LC-ωPBE-D3(BJ)/SMD//B3LYP-D4 run on aqueous cleavage of the Si-Si bond of SiH-Si at a corner of a ten-atom cage cut from silicon and capped with H, as on a (111) face (a cluster model of silicon) by acid hydrolysis with H3O⁺, 3 more H2O in the explicit shell, etchant at 1 mol/L, alternative route, not the lowest found, dissociative (bond breaks first) (remark: this method missed its lab check; rough, as a constrained structure stands in for a saddle; probably too high, as the hydronium must stay beside the bond) finished: ΔG‡(25 °C, largest rise from reactants or any earlier minimum) = 220.4 kJ/mol
LC-ωPBE-D3(BJ)/SMD//B3LYP-D4 run on reaction of H2O2 with Ge(SiH3)3–OH (model compound for SiGe) in water that cleaves the Ge–O linkage but not the reagent's O–O bond, reactants plus 3 explicit H2O, etchant conc. 1 M, direct non-adduct route (remark: this method missed its lab check) finished: ΔG‡(25 °C, largest rise from reactants or any earlier minimum) = 101.8 kJ/mol, log10 k (Eyring, per bond, k in s⁻¹, 25 °C, 1 M etchant) = -5.0
ωB97M-V/C-PCM//B3LYP-D4 run on cleavage, in aqueous solution, of the Si-O bond of the cluster Si(CH3)2(OH)-OSiH3 modelling a low-k organosilicate, by HO2⁻ with an unbroken O-O bond, 3 additional explicit water molecules, 1 M etchant, associative mechanism (remark: this method missed its lab check) finished: ΔG‡(25 °C, largest rise from reactants or any earlier minimum) = 55.5 kJ/mol, log10 k (Eyring, per bond, k in s⁻¹, 25 °C, 1 M etchant) = 3.1
ωB97M-V/SMD//B3LYP-D4 run on the aqueous cleavage of the Si-N bond of Si(OH)3-NHSi(OH)3 (a cluster model of silicon nitride) by two HF, 3 further explicit waters, etchant at 1 mol/L, its parts already together, associative path (remark: this method missed its lab check; ωB97M-V's Si-N barriers are far below those from measured etch rates) finished: ΔG‡(25 °C, largest rise from reactants or any earlier minimum) = 35.8 kJ/mol, log10 of the pseudo-first-order Eyring rate constant per bond in s⁻¹ at 25 °C and 1 mol/L preassociated etchant = 6.5
r2SCAN-D4/SMD//B3LYP-D4 run on water attack on cluster-modeled SiO2 (Si(OSiH3)F2-OSiH3) with Si-O bond rupture in aqueous solution, 6 additional explicit water molecules, pure water, associative pathway, not the lowest one found (remark: this method missed its lab check) finished: ΔG‡(25 °C, largest rise from reactants or any earlier minimum) = 39.5 kJ/mol
PBE0-D3(BJ)/SMD//B3LYP-D4 run on H3PO4-mediated Si–O bond scission in aqueous SiF3-OSn(OH)3 (a molecular model of tin silicate), 3 additional explicit water molecules, 1 M etchant, associative mechanism (remark: this method missed its lab check; the metal has fewer neighbors than in many solids, so may react far more easily than its film; the metal may hold too few waters; forms with a further bridge, which can be much lower, were left out) finished: ΔG‡(25 °C, largest rise from reactants or any earlier minimum) = 45.7 kJ/mol, log10 k (Eyring, per bond, k in s⁻¹, 25 °C, 1 M etchant) = 4.8
LC-ωPBE-D3(BJ)/SMD//B3LYP-D4 run on Si–N bond cleavage by H3PO4 together with H3O⁺ in the silicon nitride cluster model Si(NH2)2(OH)-N(SiH3)2 in aqueous solution, reactants plus 3 explicit H2O, preformed etchant complex conc. 1 M, associative mechanism, alt. to lowest path found (remark: this method missed its lab check; ωB97M-V's Si-N barriers are far below those from measured etch rates) finished: ΔG‡(25 °C, largest rise from reactants or any earlier minimum) = 30.9 kJ/mol
ωB97M-V/SMD//B3LYP-D4 run on aqueous cleavage of the Si-O bond of Si(OH)3-OSO2OH (a cluster model of SiO2 in sulfuric acid) by HO2⁻ (keeping its O-O bond), 3 additional explicit water molecules, 1 M etchant, associative mechanism (remark: this method missed its lab check) finished: ΔG‡(25 °C, largest rise from reactants or any earlier minimum) = 46.9 kJ/mol, log10 k (Eyring, per bond, k in s⁻¹, 25 °C, 1 M etchant) = 4.6
PBE0-D3(BJ)/SMD//B3LYP-D4 run on silicon nitride wet-etch step in which H2O cleaves the Si-N bond of the model cluster Si(NH2)2(OH)-NHSiH3 in aqueous solution, extra explicit H2O: 2, medium: pure water, mechanism: associative (remark: this method missed its lab check; ωB97M-V's Si-N barriers are far below those from measured etch rates) finished: ΔG‡(25 °C, largest rise from reactants or any earlier minimum) = 54.9 kJ/mol, log10(k_Eyring/s⁻¹) per bond at 25 °C in pure water = 3.2
ωB97M-V/SMD//B3LYP-D4 run on reaction of H2F3⁻(aq) with the low-k SiOCH model cluster Si(CH3)2(OH)-OSiH3 that cleaves the Si–O bond, 3 additional explicit water molecules, 1 M etchant, associative mechanism (remark: this method missed its lab check) finished: ΔG‡(25 °C, largest rise from reactants or any earlier minimum) = 73.5 kJ/mol, log10 k (Eyring, per bond, k in s⁻¹, 25 °C, 1 M etchant) = -0.1, log_10 of the per-bond second-order Eyring rate constant (M⁻¹ s⁻¹) at 25 °C in the dilute limit = -0.1
r2SCAN-D4/SMD//B3LYP-D4 run on the aqueous cleavage of the Si-C bond of SiH-CH2 at a corner of the cage Si4(CH2)6, whose other corners bear H (a cluster model of SiC) by acid hydrolysis with H3O⁺, 3 further explicit waters, etchant at 1 mol/L, dissociative path (remark: this method missed its lab check; probably too high, as the hydronium must stay beside the bond) finished: ΔG‡(25 °C, largest rise from reactants or any earlier minimum) = 171.6 kJ/mol, log10 k (Eyring, per bond, k in s⁻¹, 25 °C, 1 M etchant) = -17.3
r2SCAN-D4/SMD//B3LYP-D4 run on NH2O⁻-mediated Ge–Si bond scission in the SiGe model cluster Ge(OH)3-SiH3 in water, 3 additional explicit water molecules, 1 M etchant, associative mechanism (remark: this method missed its lab check; B3LYP-D4 and ωB97M-V disagree, so the saddle may be misplaced; ωB97M-V's barriers for Ge and SiGe are far above those from measured etch rates) finished: ΔG‡(25 °C, largest rise from reactants or any earlier minimum) = 105.9 kJ/mol, log10 k (Eyring, per bond, k in s⁻¹, 25 °C, 1 M etchant) = -5.8